DFT-r2SCAN run on LiScNbCoCu2Al3 (Pm) finished: Debye characteristic temperature from elastic data = 408.1 K
DFT-HSE06 run on CrMoC2 (P-6m2) finished: Debye characteristic temperature from elastic data = 918.9 K
SevenNet-l3i5+D3(BJ) (machine-learned potential) run on orthorhombic AlKTe2 (Cccm) finished: Debye characteristic temperature from elastic data = 121.7 K
PET-MAD-S 1.6 (machine-learned potential) run on hexagonal radium oxide (RaO) (P6_3mc) finished: Debye characteristic temperature from elastic data = 75.46 K
DFT-PBEsol run on hexagonal Bi2P2ScTi3 (P-6m2), P3m1 order with 28% unlike pairs finished: Debye characteristic temperature from elastic data = 316.4 K
DFT-r2SCAN run on monoclinic ordered Ba0.5Ca0.5Cu2O3 (P2_1/m) finished: Debye characteristic temperature from elastic data = 300.4 K
optB86b-vdW run on cubic FeIn4 (Im-3m) (remark: doubtful) finished: Debye characteristic temperature from elastic data = 256.7 K
MACE-MPA-0 (machine-learned potential) run on tetragonal AlGaInTe4 (P-4), P-4 order with 67% unlike pairs (remark: doubtful) finished: Debye characteristic temperature from elastic data = 141.1 K